Calculated properties

With HSE, we obtain for a Mg substitutional on Si complexed with a vanadium substitutional on Si in 4H-SiC (4H polytype, charge +1, spin 1, on the hexagonal site of Si and the quasi-cubic site of Si, about Cs symmetry, nucleus: Mg with 4 C at 2.09 to 2.16 Å, part of the defect, 2.12 Å from the atom with the most spin) (remark: the isotropic part lacks core polarization) an isotropic hyperfine constant a(²⁵Mg) of 11.1 MHz and an anisotropic ²⁵Mg hyperfine coupling constant b (A∥ = a + 2b) of 1.74 MHz.